Calculated properties

Cs2Rb2Au2AsP (Pm) was studied in DFT-PBEsol, where its bulk modulus B_0 equals 19 GPa.

Within MACE-MPA-0 (machine-learned potential), monoclinic Hf4CO (P2/m, monoclinic) is found to have a bulk modulus B_0 of 168 GPa.

tetragonal Sr2Rh2GeSi (P4mm, tetragonal) was studied in DFT-PBEsol, where its bulk modulus B_0 equals 37 GPa.

Within PET-OMat-S (machine-learned potential), trigonal Ga3Al3Sb4As2 (P3m1, trigonal) is found to have a bulk modulus B_0 of 51 GPa.

tetragonal YCuZn5 (P4/mmm, tetragonal) was studied in DFT-HSE06, where its bulk modulus B_0 equals 69 GPa.

Ca2InSn (P4/mmm) was studied in DFT-HSE06, where its bulk modulus B_0 equals 38 GPa.

Within DFT-r2SCAN, tetragonal Ga4PAs2Sb (P-42m, tetragonal) is found to have a bulk modulus B_0 of 70 GPa.

Within DFT-PBEsol, trigonal NaLi2LaSb2 (P-3m1, trigonal) is found to have a bulk modulus B_0 of 41 GPa.

orthorhombic ZrTiPbO2 (Cmcm, orthorhombic) was studied in DFT-PBEsol (remark: doubtful), where its bulk modulus B_0 equals 85 GPa.

Within PET-MAD-S 1.6 (machine-learned potential), triclinic Mg3ZnSi4As8 (P1, triclinic) is found to have a bulk modulus B_0 of 62 GPa.

Within DFT-PBEsol, monoclinic Sr2MgAl3 (Cm, monoclinic) is found to have a bulk modulus B_0 of 41 GPa.

tetragonal ZnGa2HfN4 (I-42m, tetragonal) was studied in PET-OMat-S (machine-learned potential), where its bulk modulus B_0 equals 152 GPa.

Within DFT-PBEsol, tetragonal CaAgYZn (P4mm, tetragonal) is found to have a bulk modulus B_0 of 51 GPa.

Within optPBE-vdW, HfRh2Cu (P4/mmm) is found to have a bulk modulus B_0 of 187 GPa.

Within DFT-HSE06, cubic Co4FeRu3 (Im-3m, cubic) (remark: doubtful: the cell is unstable against strain in DFT) is found to have a bulk modulus B_0 of 198 GPa.

cubic AuCu4In (F-43m, cubic) was studied in SevenNet-0 (machine-learned potential), where its bulk modulus B_0 equals 122 GPa.